Formula & Theory & Remark & Result \\
\hline
removal of C2H4 from gaseous AlCl3(C2H4) to leave AlCl3 & ωB97M-V//ωB97X-D3(BJ) & not checked against measurements & bond dissociation energy at 0 K 0.57 eV \\
gas-phase reaction Sn(iPr)(NMe2)3 + H2O → Sn(NMe2)3(OH) + C3H8 & transition-state theory on ωB97M(2)//PBE0-D3(BJ) & not checked against measurements; the barrier from the reactants' complex may be much higher & log10 of the pseudo-first-order rate constant in s⁻¹ at 100 Pa of co-reactant and 200 °C -13.7; log10 of the pseudo-first-order rate constant in s⁻¹ at 100 Pa of co-reactant and 300 °C -10.8; log10 of the pseudo-first-order rate constant in s⁻¹ at 100 Pa of co-reactant and 400 °C -8.8 \\